HSE run on anatase TiO2, nitrogen–magnesium complex (N_{O}–Mg_{Ti}), charge 0, spin 1/2, about Cs symmetry, nucleus: Ti with 5 O at 1.85 to 2.11 Å and 1 N at 1.95 Å, 1.95 Å from the atom with the most spin finished: isotropic hyperfine parameter a for ⁴⁷Ti = 3.95 MHz, A_dip(⁴⁷Ti) (A∥ = A_iso + 2A_dip) = 0.26 MHz, e²qQ/h of ⁴⁷Ti = 27.5 MHz, quadrupolar asymmetry parameter ηQ = 0.15, spin density integrated over the atom's Voronoi cell = -0.023 electrons, s contribution to the site's PAW-sphere spin magnetisation = -0.002 electrons